r2SCAN gives a Si-for-Hf substitution in m-HfO2 (charge -1, C1 symmetry, atom: the defect's Si, with 3 O as neighbours) an on-site IFC along the stiffest principal axis (rest of the lattice fixed) of 33.1 eV/Å², a second-largest eigenvalue of the single-atom Hessian (all other atoms frozen) of 25.0 eV/Å² and an on-site force constant along the softest direction (all other atoms fixed) of 20.4 eV/Å².

r2SCAN predicts that an O atom (neighbours Zn at 1.96 Å (which has 4 O), Zn at 1.98 Å (4 O), Zn at 2.13 Å (4 O), In at 2.17 Å (5 O); 2.84 Å from the defect) at an O vacancy (charge 0; the missing O was bonded to 4 Zn; nearest metals Zn at 1.7 Å, Zn at 1.9 Å, Zn at 2.1 Å, Zn at 2.8 Å and Zn at 2.9 Å) in amorphous In-Zn mixed oxide with a molar In-to-Zn ratio of 1:5 (remark: not checked against measurements; a learned potential made the glass; it may ionize in a larger cell; with the core hole its sign may differ) has an initial-state contribution to the O 1s binding energy shift from the average over O atoms in the defect-free film of 0.41 eV and an initial-state ΔBE(O 1s) vs. the same atom without the defect of 0.43 eV.

transition-state theory on optB88-vdW//r2SCAN+rVV10 predicts that the reaction [C2H5S]* + MoCl5 → Cl* + [C2H5S]MoCl4 at a full inhibitor layer of ethanethiol (bound by EtSH + OH* → C2H5S* + H2O; 4.5 per nm²) on a-Al2O3 (7.2 OH/nm²) (10 Pa gas pressure, 1.11 nm² cell) (remark: not checked against measurements; from a constrained structure, not a true saddle; one patch of a glass that a learned potential made; the slab has a lower form; with estimated vibrations) has a log10 of the site-normalized net reaction rate in s⁻¹ at 250 °C, with competing channels neglected of 4.1, a log10 of the site-normalized net reaction rate in s⁻¹ at 400 °C, with competing channels neglected of 3.6 and a log10 of the site-normalized net reaction rate in s⁻¹ at 550 °C, with competing channels neglected of 2.6.

r2SCAN predicts that an O atom (bonded to 4 Zn; 2.58 Å from the defect) at an O vacancy holding two H (charge 0; as two H on metals; the missing O was bonded to 2 In and 1 Zn; nearest metals In at 2.1 Å, In at 2.5 Å, Zn at 2.5 Å, Zn at 2.6 Å and Zn at 3.7 Å) in a-InGaZnO4 at a low density of 4.75 g/cm³ (remark: such values missed their lab check; a learned potential made the glass) has a nuclear quadrupole coupling constant C_Q of ¹⁷O of 1.94 MHz and a quadrupole asymmetry parameter η of 0.68.

transition-state theory on rev-vdW-DF2//r2SCAN+rVV10 predicts that the reaction O-H* + Hf(NMe2)4 → O-Hf(NMe2)3* + HNMe2 (Hf(NMe2)4 = tetrakis(dimethylamido)hafnium) at a full inhibitor layer of (dimethylamino)trimethylsilane (bound by SiMe3(NMe2) + H* → SiC3H9* + C2H7N; 3.9 per nm²), less one molecule per cell, on a-Ta2O5 (4.7 OH/nm²) (10 Pa gas pressure, 1.27 nm² cell) (remark: not checked against measurements; an unconfirmed saddle; one patch of a glass that a learned potential made; the slab has a lower form; with estimated vibrations) has a log10 of the site-normalized net reaction rate in s⁻¹ at 150 °C, with competing channels neglected of -4.7, a log10 of the site-normalized net reaction rate in s⁻¹ at 250 °C, with competing channels neglected of -4.9 and a log10 of the site-normalized net reaction rate in s⁻¹ at 350 °C, with competing channels neglected of -5.0.

ωB97M-V//r2SCAN+rVV10 with a CCSD(T) cluster correction gives the etch step (*O)2SiF2 + HCl(g) + H2O(g) → (*O)SiClF2 + *OH + H2O(g) (HCl breaking the Si-O back bond, with H2O as the proton's relay; once the site has reacted with 1 HF) on amorphous SiO2 with 4.1 OH per nm² (at a site where one Si atom starts bonded to F at 1.57, F at 1.58, O at 1.59, O at 1.61 Å, 1.45 nm² cell) (remark: not checked against measurements; one patch of a glass that a learned potential made; one site of one small amorphous model; the surface is metastable, as it has a lower form) a total co-adsorption energy of the two molecules in the initial state, negative for binding of -0.97 eV, an energy change of reaction, separated reactants to products after desorption of 0.09 eV, a ΔE from separated reactants to adsorbed products, prior to desorption of -0.38 eV and a product desorption energy of 0.47 eV.

CCSD(T)//ωB97X-D3(BJ) predicts that the vapor-phase conversion of BBr3 and BH3 into BHBr2 and BH2Br by exchange of ligands (remark: not checked against measurements) has a reaction enthalpy ΔH_r (298 K) of -27.3 kJ mol⁻¹.

r2SCAN gives the Al self-interstitial in Al2 Sc1 (Fd-3m) (Al–Sc dumbbell centred on a Sc lattice site, axis close to ⟨1-11⟩) a relaxation volume V_rel calculated with a supercell of 96 lattice sites of 23.9 Å³.